Task: estimate the DFT (r2SCAN) result for V$_{\mathrm{Pt}}$[0] (site 4 of 7) in Ru$_{5}$Pt$_{7}$ in Cm (36-atom cell).
Answer: average DOS within approximately ±0.4 eV of the Fermi level 1.002 states/eV per atom